Computed values

## FeGe (C2/m), dilute Ag solute
DFT (r2SCAN) results
heat of solution of Ag: 0.81 eV
heat of solution of Ag at saturation: 0.81 eV
change of volume by one atom of Ag: 4.2 Å³

## D03 Fe3Co (Fm-3m), dilute Ag solute
DFT (r2SCAN) results
heat of solution of Ag: 1.58 eV
heat of solution of Ag at saturation: 1.58 eV
change of volume by one atom of Ag: 8.2 Å³

## YTa2N4 (Cmcm), dilute-limit Ag incorporation
DFT (r2SCAN) results
heat of solution of Ag: 1.87 eV
heat of solution of Ag at saturation: 1.87 eV
change of volume by one atom of Ag: 0.8 Å³